First-principles data

compound & space group & theory & largest altermagnetic band splitting [eV] & average altermagnetic (AM) splitting of opposite-spin bands [eV] & altermagnetic (AM) stabilisation energy ΔE = min(E_non-AM) − min(EAM) [meV per magnetic atom] \\
\hline
TiRuO₄ (titanium ruthenium oxide) & No. 88 & r²SCAN+U & 0.46 & 0.101 & 28.4 \\